Relaxed structures from a DFT study of these cases:
- an O vacancy with added Cl near the interface of Al2O3 on cation-terminated In0.5Ga0.5As(001)
- an O vacancy near the interface of Al2O3 on cation-terminated In0.5Ga0.5As(001)

They can include metastable forms and reference structures, such as a clean host or a free molecule. Learned potentials proposed many of the starting structures, and made any amorphous part.

A periodic cell (Al58As48ClGa28H2In28O97, charge -1), relaxed in r2SCAN:
262
Lattice="11.849 0 0 0 11.7451 0 0.4268 0.5867 31.418" pbc="T T T"
In 6.549 5.605 0.037
In 0.448 0.108 0.066
Ga 9.109 3.115 0.104
O 7.898 10.61 0.097
Ga 2.67 3.294 0.235
In 11.45 6.605 0.297
In 6.153 0.072 0.425
Ga 8.985 9.283 0.831
Ga 2.921 9.195 0.876
As 4.389 4.737 1.513
As 7.656 1.812 1.663
As 10.269 4.706 1.662
As 7.55 7.476 1.74
As 1.683 1.67 1.823
As 1.565 7.486 1.841
As 10.55 10.78 1.892
As 4.452 10.652 2.003
In 0.067 3.227 3.136
In 5.936 3.278 3.09
Ga 9.032 0.373 3.239
Ga 3.125 6.094 3.198
Ga 8.9 6.086 3.247
In 6.021 8.976 3.29
In 0.092 9.127 3.334
Ga 3.024 0.363 3.395
As 1.706 4.652 4.64
As 7.651 10.554 4.636
As 4.473 1.812 4.724
As 10.325 1.849 4.721
As 7.536 4.647 4.695
As 4.354 7.607 4.735
As 10.31 7.582 4.682
As 1.703 10.567 4.795
In 6.051 0.264 6.15
In 0.113 6.144 6.134
Ga 8.976 9.089 6.149
In 11.91 0.329 6.185
Ga 3.058 3.239 6.173
Ga 8.941 3.246 6.194
In 5.997 6.155 6.189
Ga 3.043 9.101 6.239
As 1.688 1.784 7.64
As 7.607 1.754 7.647
As 10.338 4.706 7.624
As 7.599 7.651 7.63
As 4.431 10.58 7.645
As 10.323 10.563 7.622
As 4.404 4.69 7.653
As 1.666 7.621 7.651
Ga 3.052 0.309 9.108
Ga 8.972 0.284 9.112
In 6.014 3.229 9.132
In 11.93 3.244 9.127
Ga 3.049 6.164 9.109
Ga 8.981 6.18 9.094
In 6.004 9.108 9.135
In 11.903 9.096 9.118
As 1.662 10.584 10.545
As 4.421 1.762 10.589
As 10.333 1.758 10.573
As 1.675 4.738 10.575
As 7.613 4.734 10.572
As 4.419 7.603 10.575
As 10.329 7.61 10.593
As 7.605 10.579 10.582
Ga 3.06 3.279 12.018
Ga 8.986 3.264 12.037
Ga 3.011 9.08 11.983
Ga 8.924 9.06 12.043
In 6.05 0.328 12.087
In 11.922 0.289 12.066
In 6.043 6.191 12.114
In 11.959 6.189 12.114
As 1.686 1.826 13.445
As 4.415 10.502 13.395
As 7.624 1.857 13.533
As 4.393 4.735 13.53
As 10.365 4.686 13.541
As 10.28 10.527 13.459
As 1.684 7.704 13.559
As 7.611 7.659 13.619
Ga 3.072 0.276 14.753
Ga 8.964 12.021 14.917
In 11.967 3.225 15.039
In 5.988 3.304 15.044
Ga 3.111 6.272 15.041
In 11.81 9.09 15.026
Ga 9.036 6.146 15.062
In 5.868 9.085 15.059
As 1.629 10.723 16.24
As 4.471 1.558 16.293
As 10.46 1.541 16.398
As 1.733 4.752 16.448
As 7.393 10.792 16.372
As 7.655 4.681 16.538
As 10.333 7.642 16.617
As 4.54 7.501 16.662
Ga 2.811 9.004 17.494
Ga 3.055 2.997 17.593
Ga 8.992 2.944 17.718
Ga 8.411 9.078 17.743
In 0.482 0.508 18.063
In 12.078 6.185 18.12
In 7.227 6.788 18.133
In 6.032 0.514 18.248
O 1.448 7.914 18.219
O 1.626 2.216 18.615
O 7.912 1.672 18.682
O 4.374 3.388 18.867
H 9.861 3.549 18.856
O 2.622 10.041 19.13
O 8.519 10.229 19.336
O 4.216 0.789 19.551
O 3.452 5.972 19.588
Cl 9.381 6.215 19.587
Al 4.788 4.911 19.665
Al 1.207 8.767 19.725
O 0.726 4.795 19.763
O 6.152 6.061 19.787
O 11.363 9.4 19.848
O 5.592 10.355 19.755
O 11.545 11.86 19.964
Al 1.199 3.126 20.054
Al 10.12 10.707 20.122
Al 3.888 10.856 20.096
Al 8.274 1.763 20.416
Al 4.418 2.322 20.515
O 12.058 7.26 20.627
Al 7.12 10.041 20.566
O 11.531 2.61 20.813
O 6.565 1.853 20.875
Al 3.213 6.852 21.004
O 2.439 8.39 21.001
O 9.459 0.593 21.116
O 2.694 3.103 21.099
O 5.197 3.926 21.117
Al 0.537 5.702 21.238
O 7.19 8.384 21.339
O 8.676 3.279 21.351
Al 6.284 6.808 21.394
Al 10.987 8.481 21.41
Al 11.427 0.944 21.629
O 9.574 9.746 21.582
Al 6.851 3.691 21.838
O 3.177 10.733 21.823
Al 10.384 3.438 21.903
O 7.231 11.252 21.907
O 4.632 6.961 22.044
O 4.422 1.28 22.103
O 2.177 5.755 22.059
O 11.066 5.042 22.239
O 1.282 1.027 22.338
O 7.018 5.471 22.341
Al 6.137 0.929 22.428
Al 2.926 4.143 22.532
O 9.941 7.498 22.538
O 0.389 9.187 22.514
Al 2.216 9.323 22.503
Al 8.503 8.577 22.621
Al 2.949 0.526 22.726
Al 9.026 11.341 22.767
O 10.905 11.515 23.036
O 10.989 2.366 23.205
O 6.647 2.631 23.226
Al 10.338 6.1 23.51
O 1.53 3.787 23.639
O 4.196 4.739 23.593
Al 3.819 6.58 23.747
O 2.916 8.142 23.68
Al 1.036 2.076 23.787
O 8.636 9.92 23.833
O 8.814 1.073 23.853
O 7.613 7.649 23.913
Al 11.855 10.296 23.859
Al 7.379 5.932 24.012
O 9.038 5.159 24.227
O 1.809 10.356 24.159
O 2.817 1.391 24.293
O 6.196 12.158 24.278
Al 7.337 1.737 24.522
O 11.788 6.42 24.484
Al 10.294 1.61 24.817
Al 1.163 5.139 24.778
O 5.23 6.745 24.791
Al 2.423 9.002 25.148
O 12.081 1.39 25.185
Al 5.045 4.746 25.209
O 6.835 4.764 25.21
O 2.673 5.876 25.248
Al 8.177 8.892 25.193
O 11.058 9.562 25.259
O 6.35 9.508 25.415
O 9.5 7.548 25.601
Al 8.566 4.096 25.687
Al 3.71 1.505 25.829
O 10.251 3.301 25.756
Al 11.427 7.795 25.761
Al 6.071 11.213 25.775
O 4.63 3.078 25.918
Al 5.395 8.12 25.918
O 7.847 2.47 25.997
O 9.743 12.201 26.214
O 1.024 4.295 26.33
O 1.275 8.3 26.263
O 3.746 8.743 26.273
O 4.575 11.823 26.453
Al 10.284 10.487 26.714
Al 0.741 1.027 26.807
O 8.598 9.662 26.766
O 4.552 5.364 26.936
Al 2.643 5.082 27.024
O 2.398 1.488 27.067
Al 11.403 3.634 27.087
O 11.168 6.547 27.081
Al 9.406 6.609 27.086
O 6.582 7.446 27.105
O 12.094 11.164 27.087
O 8.757 4.99 27.242
O 6.942 12.015 27.15
Al 8.463 1.231 27.311
Al 2.616 8.073 27.637
Al 4.88 3.655 27.7
O 11.548 2.033 27.848
O 1.94 6.418 28.001
Al 7.639 8.783 28.085
O 3.123 3.78 28.192
Al 5.612 6.311 28.16
O 10.843 9.404 28.214
Al 5.434 12.091 28.309
O 4.928 2.071 28.408
O 8.799 2.61 28.501
O 6.293 4.585 28.471
Al 12.131 6.163 28.474
O 8.878 7.407 28.503
O 4.175 7.538 28.461
O 6.086 9.68 28.491
Al 12.215 10.391 28.636
Al 3.091 1.931 28.712
Al 8.031 4.175 28.714
O 11.737 4.456 28.69
O 1.965 9.507 28.72
O 9.246 11.989 28.755
O 3.73 11.875 29.089
Al 10.55 1.37 29.206
Al 10.017 8.435 29.477
Al 5.205 8.544 29.472
O 8.462 9.457 29.557
O 11.453 7.146 29.703
O 11.73 11.742 29.733
O 6.208 7.093 29.767
Al 3.042 10.471 29.767
Al 8.078 11.125 29.757
O 6.538 12.029 29.792
O 1.729 2.093 29.881
Al 0.642 3.494 30.009
O 8.344 4.709 30.424
O 10.89 2.636 30.555
O 4.19 9.384 30.607
H 4.136 3.234 30.68
O 1.497 4.618 31.042
O 10.493 8.81 31.187
O 2.162 10.806 31.249

A periodic cell (Al58As48ClGa28H2In28O97, net moment 1 μB), relaxed in r2SCAN:
262
Lattice="11.849 0 0 0 11.7451 0 0.4268 0.5867 31.418" pbc="T T T"
In 6.545 5.616 0.034
In 0.455 0.102 0.077
Ga 9.1 3.117 0.1
O 7.904 10.617 0.106
Ga 2.672 3.297 0.235
In 11.444 6.614 0.299
In 6.152 0.075 0.431
Ga 8.989 9.289 0.84
Ga 2.922 9.191 0.879
As 4.391 4.742 1.51
As 7.657 1.816 1.665
As 10.268 4.707 1.657
As 7.552 7.48 1.74
As 1.69 1.672 1.824
As 1.565 7.484 1.845
As 10.555 10.784 1.897
As 4.452 10.652 2.003
In 0.071 3.232 3.128
In 5.939 3.285 3.086
Ga 9.037 0.381 3.238
Ga 3.131 6.096 3.195
Ga 8.904 6.09 3.243
In 6.025 8.981 3.287
In 0.099 9.131 3.335
Ga 3.03 0.367 3.395
As 1.714 4.653 4.634
As 7.657 10.558 4.633
As 4.48 1.818 4.723
As 10.333 1.857 4.719
As 7.542 4.653 4.692
As 4.361 7.611 4.734
As 10.313 7.588 4.681
As 1.71 10.572 4.795
In 6.061 0.272 6.14
In 0.126 6.152 6.117
Ga 8.982 9.098 6.145
In 11.918 0.337 6.178
Ga 3.065 3.243 6.168
Ga 8.95 3.257 6.185
In 6.01 6.165 6.183
Ga 3.052 9.107 6.232
As 1.697 1.789 7.641
As 7.617 1.763 7.639
As 4.413 4.7 7.646
As 10.356 4.716 7.612
As 1.673 7.629 7.643
As 7.612 7.659 7.634
As 4.441 10.589 7.638
As 10.33 10.575 7.619
Ga 3.064 0.313 9.099
Ga 8.983 0.302 9.101
In 6.024 3.24 9.114
In 11.936 3.251 9.115
Ga 3.057 6.175 9.092
Ga 9.014 6.195 9.079
In 6.009 9.118 9.125
In 11.912 9.105 9.103
As 7.649 4.734 10.541
As 1.673 10.585 10.541
As 4.429 1.776 10.58
As 10.346 1.77 10.577
As 1.682 4.749 10.564
As 4.417 7.613 10.569
As 10.354 7.624 10.602
As 7.615 10.593 10.568
Ga 3.063 3.291 11.994
Ga 9.004 3.285 12.032
In 6.092 6.21 12.045
Ga 3.004 9.076 11.983
Ga 8.945 9.095 12.024
In 6.063 0.344 12.062
In 11.943 0.296 12.052
In 11.991 6.198 12.116
As 1.685 1.853 13.447
As 4.407 10.525 13.366
As 7.644 1.86 13.525
As 4.473 4.731 13.46
As 10.307 10.543 13.464
As 10.353 4.741 13.551
As 1.686 7.719 13.612
As 7.622 7.682 13.575
Ga 3.049 12.012 14.732
Ga 8.993 0.298 14.908
Ga 3.236 6.274 14.946
In 11.877 3.195 15.014
In 5.98 3.27 15.028
In 5.931 9.154 14.98
Ga 9.051 6.244 15.076
In 11.699 9.031 15.091
As 1.966 4.559 16.236
As 1.574 10.723 16.205
As 4.538 1.446 16.277
As 7.427 10.801 16.38
As 10.438 1.56 16.462
As 7.657 4.679 16.477
As 4.593 7.611 16.625
As 10.375 7.524 16.781
Ga 2.849 9.127 17.493
Ga 3.124 2.816 17.593
Ga 8.627 9.141 17.644
Ga 8.976 3.002 17.757
In 7.091 6.739 18.036
In 0.485 0.486 18.079
O 1.522 7.949 18.205
In 6.069 0.476 18.28
In 1.502 5.908 18.29
O 1.644 2.188 18.642
O 7.916 1.687 18.695
O 4.344 3.405 18.871
H 9.79 3.687 18.888
O 2.611 10.096 19.13
O 8.524 10.204 19.303
O 4.214 0.814 19.542
O 3.31 5.967 19.58
Al 4.725 4.91 19.68
O 5.978 6.155 19.744
Cl 9.015 6.52 19.705
Al 1.163 8.756 19.724
O 5.599 10.388 19.739
O 11.336 9.38 19.831
O 0.791 4.715 19.858
O 11.546 11.838 19.979
Al 1.226 3.031 20.13
Al 10.109 10.7 20.127
Al 3.883 10.889 20.105
Al 8.244 1.754 20.433
Al 4.474 2.306 20.546
O 12.066 7.243 20.643
Al 7.124 10.045 20.56
O 11.51 2.589 20.826
O 6.519 1.843 20.861
O 2.431 8.408 20.976
O 9.447 0.589 21.111
O 2.729 3.078 21.142
O 5.208 3.947 21.103
Al 3.163 6.863 21.063
Al 0.489 5.686 21.277
O 8.649 3.272 21.358
Al 6.268 6.825 21.372
O 7.128 8.421 21.368
Al 10.964 8.462 21.404
Al 11.407 0.925 21.643
O 9.547 9.736 21.569
O 3.166 10.738 21.819
Al 10.357 3.416 21.923
Al 6.848 3.714 21.858
O 7.233 11.265 21.893
O 4.606 6.921 22.031
O 4.422 1.255 22.117
O 2.153 5.742 22.081
O 11.003 5.036 22.238
O 1.27 1.033 22.335
O 6.995 5.491 22.331
Al 6.132 0.915 22.444
O 9.927 7.502 22.548
O 0.373 9.188 22.494
Al 2.198 9.333 22.496
Al 2.896 4.125 22.576
Al 8.479 8.576 22.622
Al 2.936 0.524 22.738
Al 9.016 11.338 22.774
O 10.893 11.498 23.024
O 10.972 2.353 23.218
O 6.641 2.621 23.217
Al 10.295 6.105 23.533
O 1.489 3.783 23.649
O 4.184 4.72 23.603
O 2.902 8.133 23.657
Al 1.013 2.065 23.801
Al 3.797 6.563 23.774
O 8.625 9.92 23.83
O 8.808 1.071 23.852
O 7.604 7.651 23.918
Al 11.838 10.282 23.855
Al 7.326 5.942 24.023
O 1.798 10.348 24.143
O 8.995 5.156 24.227
O 2.798 1.396 24.297
O 6.196 12.151 24.279
Al 7.331 1.733 24.526
O 11.766 6.412 24.48
Al 10.273 1.615 24.844
Al 1.137 5.139 24.795
O 5.236 6.739 24.774
Al 2.413 8.991 25.136
O 12.062 1.376 25.193
Al 5.03 4.714 25.221
O 6.81 4.745 25.207
O 2.656 5.877 25.236
Al 8.17 8.892 25.195
O 11.046 9.559 25.256
O 6.344 9.506 25.411
O 9.494 7.54 25.594
Al 8.548 4.099 25.693
Al 3.695 1.492 25.84
O 10.243 3.311 25.762
Al 11.414 7.793 25.765
Al 6.064 11.208 25.782
O 4.617 3.061 25.926
Al 5.392 8.116 25.913
O 7.843 2.467 25.992
O 9.726 12.201 26.224
O 1.018 4.29 26.34
O 1.264 8.294 26.252
O 3.737 8.725 26.254
O 4.561 11.809 26.446
Al 10.274 10.486 26.719
Al 0.728 1.02 26.817
O 8.59 9.659 26.765
O 4.534 5.355 26.928
Al 2.631 5.073 27.037
O 2.384 1.48 27.074
Al 11.392 3.633 27.101
O 11.157 6.541 27.082
Al 9.394 6.609 27.089
O 6.575 7.438 27.097
O 12.082 11.157 27.089
O 8.732 4.997 27.242
O 6.93 12.015 27.154
Al 8.448 1.236 27.327
Al 2.608 8.067 27.632
Al 4.868 3.646 27.712
O 11.534 2.028 27.853
O 1.928 6.416 27.997
Al 7.627 8.785 28.087
O 3.113 3.772 28.199
Al 5.599 6.309 28.157
O 10.832 9.399 28.212
Al 5.429 12.076 28.321
O 4.917 2.058 28.412
O 8.756 2.618 28.499
O 6.27 4.587 28.474
Al 12.12 6.163 28.48
O 8.867 7.411 28.503
O 4.167 7.533 28.452
O 6.066 9.68 28.474
Al 12.21 10.377 28.637
Al 3.082 1.919 28.721
Al 8.009 4.182 28.719
O 11.73 4.454 28.698
O 1.96 9.497 28.714
O 9.245 11.996 28.766
O 3.72 11.864 29.091
Al 10.568 1.347 29.223
Al 10.005 8.437 29.48
Al 5.195 8.543 29.465
O 8.447 9.461 29.556
O 11.442 7.149 29.705
O 11.738 11.728 29.738
O 6.204 7.097 29.758
Al 3.032 10.46 29.769
Al 8.081 11.13 29.77
O 6.534 12.018 29.8
O 1.718 2.086 29.885
Al 0.637 3.492 30.019
O 8.334 4.717 30.425
O 10.884 2.63 30.556
O 4.183 9.376 30.605
H 4.135 3.234 30.678
O 1.496 4.616 31.045
O 10.489 8.818 31.185
O 2.157 10.794 31.252

A periodic cell (Al58As48ClGa28H2In28O97, charge +1), relaxed in r2SCAN:
262
Lattice="11.849 0 0 0 11.7451 0 0.4268 0.5867 31.418" pbc="T T T"
In 6.548 5.639 0.019
In 0.49 0.102 0.089
Ga 9.1 3.131 0.088
O 7.911 10.605 0.141
Ga 2.68 3.326 0.24
In 11.45 6.601 0.284
In 6.156 0.064 0.457
Ga 2.936 9.165 0.877
Ga 9.004 9.28 0.861
As 4.404 4.757 1.505
As 7.666 1.819 1.653
As 10.269 4.707 1.654
As 7.556 7.476 1.744
As 1.711 1.681 1.826
As 1.569 7.467 1.835
As 10.573 10.787 1.894
As 4.448 10.638 2.008
In 0.074 3.231 3.114
In 5.946 3.284 3.064
Ga 9.046 0.384 3.22
Ga 3.133 6.092 3.187
Ga 8.908 6.083 3.236
In 6.029 8.975 3.282
In 0.114 9.124 3.317
Ga 3.038 0.364 3.392
As 1.717 4.648 4.625
As 7.667 10.557 4.615
As 4.493 1.818 4.708
As 10.335 1.857 4.706
As 7.545 4.642 4.681
As 4.361 7.607 4.726
As 10.323 7.586 4.663
As 1.716 10.564 4.785
In 6.07 0.268 6.116
In 11.918 0.329 6.146
Ga 3.07 3.237 6.142
In 0.129 6.149 6.099
Ga 8.994 9.095 6.114
Ga 8.95 3.251 6.169
In 6.006 6.151 6.155
Ga 3.059 9.102 6.217
As 1.7 1.777 7.606
As 7.62 1.753 7.629
As 4.41 4.694 7.629
As 10.354 4.714 7.594
As 1.677 7.625 7.63
As 7.619 7.647 7.588
As 4.45 10.586 7.619
As 10.335 10.572 7.599
Ga 9 6.191 9.042
Ga 3.063 0.308 9.058
Ga 8.993 0.295 9.077
In 6.018 3.229 9.085
In 11.942 3.24 9.067
Ga 3.054 6.164 9.069
In 6.032 9.103 9.071
In 11.92 9.107 9.074
As 10.361 1.77 10.549
As 1.673 4.731 10.538
As 7.639 4.73 10.516
As 4.443 7.607 10.525
As 1.675 10.596 10.517
As 7.627 10.568 10.536
As 4.409 1.772 10.551
As 10.345 7.623 10.558
Ga 3.038 9.081 11.904
In 6.051 0.318 11.982
In 11.958 0.317 12.033
Ga 3.038 3.271 11.972
Ga 9.008 3.282 11.979
In 6.064 6.178 12.02
Ga 8.972 9.094 11.992
In 11.944 6.169 12.051
As 4.391 10.543 13.337
As 7.644 1.83 13.424
As 10.335 10.546 13.444
As 1.665 1.877 13.481
As 4.447 4.691 13.453
As 10.337 4.722 13.544
As 7.65 7.634 13.53
As 1.713 7.68 13.467
Ga 3.091 0.324 14.732
Ga 8.98 0.319 14.833
In 5.995 9.165 14.843
In 5.997 3.193 14.938
Ga 3.079 6.17 14.862
In 11.865 9.038 14.943
In 11.888 3.264 15.071
Ga 9.072 6.244 15.067
As 1.607 10.762 16.175
As 4.546 1.487 16.316
As 7.438 10.792 16.272
As 7.677 4.544 16.438
As 1.829 4.716 16.415
As 4.44 7.662 16.379
As 10.326 1.634 16.464
As 10.561 7.537 16.625
Ga 9.057 9.358 17.311
Ga 2.872 9.187 17.463
Ga 3.083 2.896 17.582
In 6.147 6.185 17.668
In 0.373 0.544 17.947
Ga 8.864 2.881 17.987
O 1.455 8.202 18.245
In 6.135 0.42 18.268
O 1.637 2.116 18.549
In 1.121 6.152 18.467
Cl 7.881 7.735 18.628
O 7.849 1.556 18.918
O 4.257 3.416 18.946
O 8.929 10.316 18.943
H 9.627 3.748 19.02
O 2.878 10.129 19.157
O 4.414 0.752 19.613
O 3.135 6.079 19.559
Al 1.342 9.199 19.684
O 5.916 10.354 19.739
O 0.756 4.553 19.802
Al 4.404 4.893 19.849
O 5.859 5.901 19.757
O 11.742 11.733 19.914
Al 1.185 2.888 20.067
O 11.431 9.337 20.143
Al 7.517 9.627 20.152
Al 10.197 10.721 20.159
Al 4.166 10.847 20.198
Al 4.404 2.302 20.581
O 12.013 6.894 20.563
Al 8.034 1.552 20.729
O 11.499 2.497 20.835
O 6.299 2.321 20.893
O 2.268 8.443 20.999
O 9.618 0.584 21.064
O 2.598 2.885 21.117
Al 2.97 6.873 21.102
Al 0.48 5.386 21.312
Al 6.111 6.743 21.344
O 7.068 8.245 21.309
O 8.966 9.852 21.303
O 4.669 4.066 21.395
O 8.595 3.142 21.52
Al 11.263 8.176 21.469
Al 11.461 0.843 21.632
Al 6.79 3.73 21.942
O 3.306 10.655 21.857
O 7.347 11.988 21.867
Al 10.318 3.268 21.968
O 4.473 6.895 21.99
O 2.115 5.63 22.076
O 4.345 1.261 22.177
O 10.911 4.923 22.26
O 6.891 5.487 22.347
O 1.274 0.887 22.407
O 9.902 7.521 22.416
Al 3.08 4.046 22.48
Al 8.405 8.585 22.549
Al 6.013 1.134 22.618
Al 2.247 9.309 22.557
O 0.426 8.963 22.688
Al 8.97 11.428 22.721
Al 2.93 12.153 22.825
O 10.882 11.289 22.851
O 11.034 2.255 23.243
O 6.584 2.711 23.375
Al 10.229 6.101 23.503
O 1.584 3.727 23.617
O 2.951 8.119 23.676
O 8.6 9.963 23.729
Al 1.055 2.031 23.811
O 4.17 4.711 23.753
O 8.885 1.096 23.914
Al 3.815 6.531 23.858
O 7.657 7.686 23.898
Al 11.845 10.236 23.862
Al 7.175 6.024 24.078
O 1.842 10.36 24.117
O 8.911 5.212 24.224
O 2.822 1.313 24.363
O 11.743 6.378 24.418
O 6.199 12.198 24.356
Al 7.399 1.734 24.586
Al 1.167 5.111 24.726
O 5.347 6.834 24.683
Al 10.312 1.658 24.921
Al 8.222 8.943 25.147
Al 2.44 8.986 25.141
O 12.092 1.361 25.221
O 2.616 5.951 25.242
Al 5.063 4.524 25.263
O 6.798 4.758 25.258
O 11.043 9.581 25.271
O 6.389 9.547 25.397
O 9.529 7.566 25.56
Al 8.548 4.145 25.689
Al 11.435 7.779 25.726
O 10.271 3.361 25.751
Al 6.097 11.223 25.848
Al 3.702 1.419 25.904
Al 5.435 8.159 25.885
O 7.889 2.501 26.033
O 4.665 2.948 25.998
O 1.27 8.314 26.235
O 3.766 8.722 26.248
O 1.046 4.287 26.302
O 9.754 12.232 26.285
O 4.579 11.759 26.53
O 8.613 9.686 26.74
Al 10.299 10.504 26.743
Al 0.745 1.023 26.852
O 4.539 5.321 26.873
Al 2.629 5.082 27.017
O 2.399 1.461 27.13
Al 11.426 3.658 27.094
O 11.174 6.546 27.054
Al 9.41 6.637 27.061
O 6.59 7.449 27.071
O 12.107 11.156 27.102
O 8.74 5.031 27.241
O 6.955 12.053 27.198
Al 8.47 1.271 27.382
Al 2.626 8.066 27.627
Al 4.867 3.633 27.765
O 11.547 2.051 27.86
O 1.936 6.426 27.986
Al 5.611 6.313 28.118
Al 7.638 8.809 28.064
O 3.113 3.783 28.203
O 10.837 9.427 28.234
O 4.183 7.515 28.434
O 6.058 9.687 28.437
Al 5.434 12.07 28.369
O 4.924 2.06 28.493
O 8.766 2.657 28.532
O 6.27 4.602 28.472
Al 12.127 6.185 28.465
O 8.883 7.443 28.471
Al 8.018 4.218 28.719
O 11.763 4.474 28.688
O 1.978 9.489 28.711
Al 12.231 10.381 28.651
Al 3.091 1.921 28.769
O 9.261 12.035 28.823
O 3.722 11.868 29.142
Al 10.605 1.367 29.248
Al 5.208 8.541 29.442
Al 10.003 8.451 29.48
O 8.443 9.477 29.545
O 6.231 7.107 29.728
O 11.443 7.161 29.691
O 11.775 11.745 29.744
Al 3.041 10.446 29.78
Al 8.105 11.143 29.805
O 6.541 11.995 29.834
O 1.724 2.11 29.917
Al 0.649 3.522 30.029
O 8.339 4.753 30.426
O 10.9 2.661 30.563
O 4.198 9.357 30.599
H 4.135 3.265 30.676
O 1.501 4.649 31.06
O 10.484 8.81 31.19
O 2.156 10.764 31.261
